Calculated properties

[HSE06] SiO2 on Si(001) (model 3), Si dangling bond (backed by three Si, a centre of the Pb family) with added O near the interface, 0.9 Å into the Si from interface 1 (remark: one site in one model; the passivant also bonds to other atoms): total spin magnetisation in charge state +1 = 0.00 μ_B, nearest-neighbour distance of the O atom (O–Si), q = +1 = 1.631 angstrom, q_IAO(O), charge state +1 = -0.87 e
[RPBE-D3(0) on r2SCAN+rVV10 geometries] one F atom on free-standing monolayer 1H-MoS2 with one S vacancy in the upper face, where it lands from below: total spin moment Ms = 1 μ_B
[HSE06] near-interface V_O–Cl defect in the o-HfO2(100)/a-SiO2 stack, within orthorhombic-phase HfO2 at a distance of 0.3 Å from interface 1 (remark: one site in one model): total spin magnetisation in charge state +1 = 0.00 μ_B, nearest-neighbour distance of the Cl atom (Cl–Hf), q = +1 = 2.491 angstrom, q_IAO(Cl), charge state +1 = -0.24 e
[HSE06] H interstitial near the interface of pseudomorphic In0.5Ga0.5As with InP(001), 8.9 Å deep on the In0.5Ga0.5As side of interface 1, q = +1 bonds to 1 As, q = -1 bonds to 1 Ga (remark: one site in one model): total spin magnetisation in charge state -1 = 0.00 μ_B, nearest-neighbour distance of the H atom (H–Ga), q = -1 = 1.645 angstrom, q_IAO(H), charge state -1 = -0.18 e